DFT results

| Compound | Symmetry | Case | Method | Remark | Result | experiment |
|---|---|---|---|---|---|---|
| rhombohedral strontium hafnate | R-3, No. 148 | neutral lithium interstitial defect (Li_i), 30-atom supercell, referenced to the pure elements | r2SCAN | - | E_form 1.0 eV | - |
| Ga6N2PAs3 | P1 | neutral Ga vacancy (site 5 of 6), 24-atom cell | r2SCAN | doubtful: the result may have an error that comes from the set-up or the analysis | avg. 1NN radial relaxation around the defect (+ outward, − inward) 0.365 Å | - |
| Sr6SeTe5 | C2/m | (010) surface, 20.8 Å film | EV93 | - | E_vac − E_CBM 2.2 eV | - |
| Sn3Pt2S10 | P-3m1 | neutral Sn interstitial, 45-atom cell | vdW-DF | - | maximum site-projected spin moment 0.000 Bohr magnetons | - |
| CaRuRhC2 | I-4m2 | Mn substituting for Ru, 1 in 5 | r2SCAN | - | a 3.712 Å; lattice constant c 10.08 Å; average of the 4 shortest interatomic distances from the doping site 1.919 Å; relative change in volume per atom -1.075 % | - |
| orthorhombic MgCdZnTe3(100) slab | Imm2, No. 44 | 8.9 Å thick film | HSE06 | - | E_vac − E_CBM 3.3 eV | - |
| monoclinic Mg2Nb2O7(110) slab | C2/m, No. 12 | 15.5 Å thick film | r2SCAN | - | E_vac − E_CBM 4.1 eV | - |
| cubic Ti2MoAu | Fm-3m, No. 225 | - | HSE06 | - | electronic density of states near the Fermi level (within about 0.4 eV) 0.682 states/eV per atom | - |
| Ba2Au6AgZn | C2/m | (010) surface, 10.3 Å film | LDA | - | computed E_gap 0.0 eV | - |
| coesite (silica) | - | - | SevenNet-l3i5 (machine-learned potential) | - | ΔH_f -2.8 eV/atom | formation enthalpy -906.9 kJ/mol (coesite, 298 K, assessed from calorimetry and phase equilibria) |
| tetragonal Mg2AgGaS4 | I-42m, No. 121 | - | LDA | doubtful | hole effective mass (harmonic mean over directions) 0.726 m₀ | - |
| ordered chalcopyrite zinc tin phosphide | - | bromine substituting for phosphorus (BrP), 1 out of 16 | LDA | - | energy of substitution 0.8 eV | - |
| monoclinic AuO | C2/c, No. 15 | neutral vacant gold site (VAu) (next to 2 O), 32-atom simulation cell | HSE06 | - | electronic density of states near the Fermi level (within about 0.4 eV) 0.132 states/eV per atom | - |
| tetragonal Ca2MgPt7P3 | I-4m2, No. 119 | neutral vacant platinum site (VPt) (site 4 of 4), 26-atom simulation cell | r2SCAN | - | avg. 1NN radial relaxation around the defect (+ outward, − inward) -0.034 Å; largest displacement of a host atom 0.105 Å | - |
| monoclinic NiCo2Se4(010) slab | C2/m, No. 12 | 8.9 Å thick film | PBEsol | - | surface energy γ 0.7 J m-2 | - |
| orthorhombic CoAuIn | Imma, No. 74 | - | vdW-DF-cx | - | electronic density of states near the Fermi level (within about 0.4 eV) 0.926 states/eV per atom; spin polarization ratio near the Fermi energy -56.95 %; maximum site-projected spin moment 0.961 Bohr magnetons | - |